DFT results

Crystal	Space group	Theory	R at λ = 450 nm [%]	R at λ = 550 nm [%]	R at λ = 633 nm [%]	R at λ = 650 nm [%]
Ag$_3$Zn$_2$In$_2$	P-1	DFT (r2SCAN)	78	76	77	77
Nb$_2$V$_4$W$_3$	P-3m1	DFT (r2SCAN)	56	56	58	59
TiPtCuIn	F-43m	DFT (r2SCAN)	39	42	46	47
Pd$_8$Si$_2$Te	C2/m	DFT (r2SCAN)	50	54	57	57
Ca$_2$Pd$_5$In	I4/mmm	DFT (r2SCAN)	50	54	58	59
La$_3$Sc$_2$Se$_7$	C2/m	r²SCAN+rVV10	31	25	22	22
SrCu$_2$Sb$_2$	I4/mmm	DFT (r2SCAN)	46	48	48	48
Pt$_3$Au	R-3m	DFT (r2SCAN)	67	71	74	74
Hf$_3$Ru$_3$GeAs$_2$	P-62m	DFT (r2SCAN)	50	50	53	52
Zr$_2$Ni$_2$Si	C2/c	DFT (r2SCAN)	47	49	56	57
CoRu$_2$Ga$_3$	P4/mmm	DFT (r2SCAN)	42	41	46	47
Y$_2$Ni$_3$RuGa$_4$	P-4m2	DFT (r2SCAN)	49	58	61	62
ZnSc$_5$S$_8$	F-43m	DFT (r2SCAN)	26	20	17	17
RhCuGe	P4/nmm	DFT (r2SCAN)	55	61	58	58
Zr$_4$PS$_5$	C2/m	DFT (r2SCAN)	28	37	35	35
ScZr4	I4/m	DFT (r2SCAN)	51	53	57	58